Simulation summary

ωB97X-D3(BJ) run on gaseous ZrCp(NMe2)⁻, quartet, anion of: (cyclopentadienyl)(dimethylamido)zirconium (remark: a ground state's spin is unsure) finished: shortest Zr–C bond length (central atom to ligand) = 2.423 Å, maximum centre-to-ligand Zr–C distance = 2.542 Å, distance between Zr and N = 2.129 Å, Cnt–Zr–N angle (Cnt = cyclopentadienyl centroid) = 144 °
ωB97X-D3(BJ) run on gaseous ZrCp(NMe2)⁺, doublet, rearranged, cation of: (cyclopentadienyl)(dimethylamido)zirconium finished: shortest Zr–C distance = 2.416 Å, distance between Zr and N = 1.963 Å
ωB97X-D3(BJ) run on gaseous ZrCpMe2⁻, singlet, anion of: (cyclopentadienyl)dimethylzirconium (remark: a ground state's spin is unsure) finished: shortest Zr–C bond length (central atom to ligand) = 2.301 Å, maximum centre-to-ligand Zr–C distance = 2.590 Å, θ(C–Zr–C) = 120 °, smallest angle at Zr between C and a Cp ring centroid = 112 °, widest C-Zr-Cp bond angle = 128 °
PBE0-D3(BJ) run on gaseous Zr(MeCp)Me3 finished: minimum Zr-C distance from the central atom to a ligand = 2.237 Å, longest Zr-C bond length, centre to ligand = 2.524 Å, central Zr atomic charge from intrinsic atomic orbitals = 1.44 e, QTAIM charge on the central Zr = 2.19 e